DFT results

α-cristobalite SiO2(101) with 4.9 single silanols per nm², Cl atom (in ClGa; bonded to Ga; accepting an H bond from O) of the adsorbed product of the step O-GaCl2* + H → O-GaCl* + HCl (earlier: GaCl3 monomer binds at O-H and loses Cl as HCl), coverage 0.61 per nm² by PBEsol ΔSCF on r2SCAN+rVV10 geometries (remark: its lab check passed, but had no case like this; the product may have lower forms) => E_B(Cl 2p3/2) (adsorbate-free surface E_vac = 0, calibrated to one experimental line) 204.78 eV